Computed values

Measurements on ZrO2 (tetragonal, P42/nmc) find a refractive index of 2.05 (film, visible region, approximate). According to HSE06+BSE, tetragonal zirconium dioxide has a BSE refractive index at 589 nm of 2.362. When unstrained Zn2SiO4 (willemite) is measured, the refractive index is 1.691 (natural mineral). According to HSE06+BSE, Zn2SiO4-III (space group Pnma) (+4.5% shear strain between [001] and [010]) has a BSE refractive index at 589 nm of 1.792. According to HSE06+BSE, trigonal BrCl2Na3 (space group P-3m1) has a BSE refractive index at 589 nm of 1.821. According to G0W0+BSE, trigonal Cs2Mg2O7Si2 (space group P-31m) has a BSE refractive index at 589 nm of 1.824. At the HSE06+BSE level, CsY2TlSe4 (space group P-6m2) (+1% uniaxial strain along [0001]) shows a BSE refractive index at 589 nm of 2.815. In experiments on unstrained AlN (P63mc), the refractive index is 2.154 (at 589 nm). At the HSE06+BSE level, rhombohedral aluminum nitride (space group R3m) (-0.8% uniaxial strain along [0001]) shows a BSE refractive index at 589 nm of 2.167. According to HSE06+BSE, Ba3Br2Cl4 (space group Amm2) has a BSE refractive index at 589 nm of 1.992. According to HSE06+BSE, zinc-blende beryllium selenide (+1.5% biaxial strain in the (001) plane) has a BSE refractive index at 589 nm of 2.644.